Computed values

Within LAK, cubic NiCu2 (Fm-3m) (remark: doubtful: differences from other cells or methods may come from unequal k-meshes, smearings or other settings) is found to have a wavenumber of the lowest-lying optical phonon at the Brillouin zone centre (negative if imaginary) of 205.7 cm⁻¹. Within PBEsol, CaCN2 (R-3m) (+1% biaxial strain in the (0001) plane) is found to have a wavenumber of the lowest-lying optical phonon at the Brillouin zone centre (negative if imaginary) of 245.1 cm⁻¹, an average electronic part of the relative permittivity of 3.417 and a direction-averaged n(0) of 1.848. Within MACE-MPA-0 (machine-learned potential), WCrO6 (Pmma) is found to have a wavenumber of the lowest-lying optical phonon at the Brillouin zone centre (negative if imaginary) of -389.5 cm⁻¹. Within PET-OMat-S (machine-learned potential), GeSi9 (Cm) is found to have a wavenumber of the lowest-lying optical phonon at the Brillouin zone centre (negative if imaginary) of 106.4 cm⁻¹. tetragonal Mg2PdZn (P4/mmm) (uniaxial strain ε = +0.5% along [001]) was studied in revPBE, where its wavenumber of the lowest-lying optical phonon at the Brillouin zone centre (negative if imaginary) equals 104.4 cm⁻¹. Within PBEsol, orthorhombic HfSi3O8 (Fmm2) is found to have a wavenumber of the lowest-lying optical phonon at the Brillouin zone centre (negative if imaginary) of -56.73 cm⁻¹, an average electronic part of the relative permittivity of 2.138 and a direction-averaged n(0) of 1.462. monoclinic In3GaAs4 (Cm) was studied in MACE-MPA-0 (machine-learned potential), where its wavenumber of the lowest-lying optical phonon at the Brillouin zone centre (negative if imaginary) equals 46.88 cm⁻¹. Within PET-OMat-S (machine-learned potential), trigonal HfCrCN (P3m1) is found to have a wavenumber of the lowest-lying optical phonon at the Brillouin zone centre (negative if imaginary) of 193.0 cm⁻¹. rhombohedral Ag3Cu3Al2 (R-3m) was studied in MACE-MPA-0 (machine-learned potential), where its wavenumber of the lowest-lying optical phonon at the Brillouin zone centre (negative if imaginary) equals 45.73 cm⁻¹. Within MACE-MPA-0 (machine-learned potential), trigonal AgAlO2 (P3m1) is found to have a wavenumber of the lowest-lying optical phonon at the Brillouin zone centre (negative if imaginary) of 58.83 cm⁻¹. monoclinic GeSi7 (Pm) was studied in PET-MAD-S 1.6 (machine-learned potential), where its wavenumber of the lowest-lying optical phonon at the Brillouin zone centre (negative if imaginary) equals 95.76 cm⁻¹. trigonal InScMn2O6 (P-3m1) was studied in MACE-MPA-0 (machine-learned potential), where its wavenumber of the lowest-lying optical phonon at the Brillouin zone centre (negative if imaginary) equals 91.22 cm⁻¹.